DFT results

wurtzite GaN, defect pair of a substitutional boron impurity at the gallium site and a substitutional zinc impurity at the gallium site, charge 0, spin 1/2, about C1 symmetry, nucleus: Ga with 4 N at 1.92 to 1.94 Å, 1.94 Å from the atom with the most spin
functional: hybrid DFT (HSE06)
remark: the isotropic part lacks core polarization
gallium-69 contact hyperfine constant: -95.0 MHz
⁶⁹Ga anisotropic hyperfine parameter b (A∥ = a + 2b): 3.20 MHz

beta-Ga2O3 [C2/m], C on O's site next to S on O's site, charge +1, spin 1/2, on the O site with 3 Ga at a mean 1.91 Å and the O site with 3 Ga at a mean 1.91 Å, about C1 symmetry, nucleus: Ga with 3 O at 1.80 to 1.82 Å and 1 S at 2.23 Å, 3.14 Å from the atom with the most spin
functional: hybrid DFT (HSE06)
remark: this charge is never the stable one; the isotropic part lacks core polarization
gallium-69 contact hyperfine constant: 35.3 MHz
⁶⁹Ga anisotropic hyperfine parameter b (A∥ = a + 2b): 3.37 MHz